Computed values

formula, symmetry, system, theory, remark, highest Γ-point phonon frequency [1/cm]
CdHgSTe, Cm, +2.4% shear strain between [010] and [001], Stillinger-Weber (force field), without LO-TO splitting, 344
D022 TaAl3, -, -, HSE06 hybrid DFT, without LO-TO splitting, 364
Cs2PbBrI3, Immm, under biaxial strain of -0.8% in the (001) plane, DFT (PBEsol), without LO-TO splitting, 118
TiNbCN, P4/mmm, -, DFT (PBEsol), without LO-TO splitting, 608
Sr4Ir4CdInSi2, I4mm, -, r2SCAN meta-GGA, without LO-TO splitting, 383
SrYAg2, P4/mmm, -, DFT (PBEsol), without LO-TO splitting, 141
Pd3TeS3Se2, Cm, -, DFT (PBEsol), without LO-TO splitting, 273
InAl5N4As2, R3, "(0001) biaxial strain, ε∥ = +2.4%, ε⊥ = 0", DFT (PBEsol), without LO-TO splitting, 741
AgIn3P2Te2, P-4m2, -, DFT (PBEsol), without LO-TO splitting, 299
CsNbOBrCl3, P1, -, PET-OMAD-S (machine-learned potential), without LO-TO splitting, 718
Rb2Cu2HfS4, C222, -, HSE06 hybrid DFT, without LO-TO splitting, 390
ZrPt3B, Pm-3m, -, r2SCAN meta-GGA, without LO-TO splitting, 463